DFT results

LDA run on Sc/Ta co-substituted Pca2₁ Hf0.5Zr0.5O2 (Sc on 12.5% of cation sites, Ta on 12.5% of cation sites), zero pressure, single Hf12Zr12Sc4Ta4O64 SQS realization, uniform (no nucleation or domain walls) switching via Pbcm with through-plane O displacement past the cations (remark: not checked against measurements) finished: polarisation switching barrier = 139.5 meV per formula unit, relative energy of the reversed state (initial state = 0, dopants not redistributed) = 0.3 meV per formula unit, Psp (half the switching charge along c) = 67.0 μC/cm2
LDA run on polar orthorhombic (Pca21) HfO2 with Y on 6.25% of the cation sites and F on 3.12% of the anion sites, zero pressure, single Hf30Y2O62F2 SQS realization, lowest switching path found with all atoms free to move independently, 32 f.u. (remark: not checked against measurements) finished: polarisation switching barrier = 48.4 meV per formula unit
r²SCAN+rVV10 run on wurtzite Al0.75Sc0.25N containing 16.7 at.% yttrium relative to total cations, (0001) epitaxial film, biaxial strain of +3%, alloy modelled by one Al28Sc12Y8N48 SQS, spatially uniform P reversal passing through hexagonal BN-like layers (remark: not checked against measurements) finished: polarisation switching barrier = 99.8 meV per formula unit, relative energy of the reversed state (initial state = 0, dopants not redistributed) = 2.4 meV per formula unit
PBEsol run on wurtzite Al0.75Sc0.25N containing 16.7 at.% lanthanum relative to total cations, (0001) film, biaxial strain ε = +3%, one Al28Sc12La8N48 quasirandom cell, lowest-lying unconstrained +P to −P path found, 48 f.u. (remark: not checked against measurements) finished: polarisation switching barrier = 24.4 meV per formula unit
r²SCAN+rVV10 run on polar o-Hf0.5Zr0.5O2 with 6.25% of the cations replaced by Lu and 1.56% of the O sites left vacant as compensation, zero pressure, single Hf15Zr15Lu2O63 SQS realization, uniform (no nucleation or domain walls) switching via Pbcm with through-plane O displacement past the cations (remark: not checked against measurements) finished: polarisation switching barrier = 151.0 meV per formula unit, relative energy of the reversed state (initial state = 0, dopants not redistributed) = 3.1 meV per formula unit, Psp (half the switching charge along c) = 66.5 μC/cm2
r²SCAN+rVV10 run on polar orthorhombic (Pca21) Hf0.5Zr0.5O2 with Ta on 6.25% of the cation sites and N on 3.12% of the anion sites, stress-free, one quasi-random Hf15Zr15Ta2O62N2 cell, uniform polarization reversal with the polar and spacer layers swapping roles (remark: not checked against measurements; another path to the same state is lower) finished: polarisation switching barrier = 92.2 meV per formula unit
LDA run on polar o-Hf0.5Zr0.5O2 with 6.25% of the cations replaced by Ga and 1.56% of the O sites left vacant as compensation, ε = 0% (biaxial), (001) film, Hf15Zr15Ga2O63 SQS supercell, uniform P reversal, oxygen moving across the cation planes via a Pbcm structure (remark: not checked against measurements) finished: polarisation switching barrier = 139.1 meV per formula unit, relative energy of the reversed state (initial state = 0, dopants not redistributed) = 7.2 meV per formula unit, Psp (half the switching charge along c) = 70.4 μC/cm2
LDA run on Hf0.5Zr0.5O2 in the polar orthorhombic Pca2_1 structure with Al replacing 6.25% and Ga replacing 6.25% of the cations, charge-balanced by vacancies on 3.12% of the O sites, zero pressure, single Hf14Zr14Al2Ga2O62 SQS realization, uniform (no nucleation or domain walls) switching via Pbcm with through-plane O displacement past the cations (remark: not checked against measurements; the polar phase is strongly distorted; includes an atom's hop to another site) finished: polarisation switching barrier = 132.3 meV per formula unit, relative energy of the reversed state (initial state = 0, dopants not redistributed) = 17.9 meV per formula unit, Psp (half the switching charge along c) = 76.4 μC/cm2
r2SCAN run on polar o-ZrO2 with 3.12% of the cations replaced by Sr and 1.56% of the O sites left vacant as compensation, uniform switching with polar-spacer interchange, (111) film, ε_biax = +1%, one quasirandom Zr31SrO63 cell (remark: not checked against measurements) finished: polarisation switching barrier = 38.8 meV per formula unit, relative energy of the reversed state (initial state = 0, dopants not redistributed) = 15.8 meV per formula unit, Psp (half the switching charge along c) = 44.7 μC/cm2
r2SCAN run on wurtzite AlN containing 8.33 at.% boron relative to total cations, (0001) film, biaxial strain ε = -3%, one Al44B4N48 quasirandom cell, lowest-lying unconstrained +P to −P path found, 48 f.u. (remark: not checked against measurements) finished: polarisation switching barrier = 88.1 meV per formula unit
r²SCAN+rVV10 run on ZrO2 in the polar orthorhombic Pca2_1 structure with Y replacing 6.25% and Ce replacing 3.12% of the cations, charge-balanced by vacancies on 1.56% of the O sites, zero pressure, single Zr29Y2CeO63 SQS realization, lowest switching path found with all atoms free to move independently, 32 f.u. (remark: not checked against measurements) finished: polarisation switching barrier = 27.6 meV per formula unit
r²SCAN+rVV10 run on Ce-substituted Pca2₁ Hf0.5Zr0.5O2, 6.25% of cation sites, uniform switching through the tetragonal structure, (001) film, ε_biax = -3%, one quasirandom Hf15Zr15Ce2O64 cell (remark: not checked against measurements) finished: polarisation switching barrier = 53.6 meV per formula unit, relative energy of the reversed state (initial state = 0, dopants not redistributed) = 2.7 meV per formula unit, Psp (half the switching charge along c) = 60.5 μC/cm2